compound & symmetry & case & theory & remark & result \\
\hline
Zr$_2$CN & P4/mmm, #123 & uniaxially strained by +0.75% along [100] & vdW-DF-cx & without LO-TO splitting & top zone-centre optical mode 521 1/cm \\
Ta2Cr2CN3 & C2/m & - & PBE & - & volume 9.5 Å³ per atom \\
TaGeSi & I4mm, #107 & biaxially strained by +0.75% in the (001) plane & PET-OMAD-S (machine-learned potential) & - & elastic strain energy 1.657 meV atom⁻¹; average in-plane normal stress (+ tensile, − compressive) 2.273 GPa \\
Pb2TiNbO6 & Pmm2 & - & r2SCAN+rVV10 & - & electronic density of states near the Fermi level (within about 0.2 eV) 0.249 states/eV per atom \\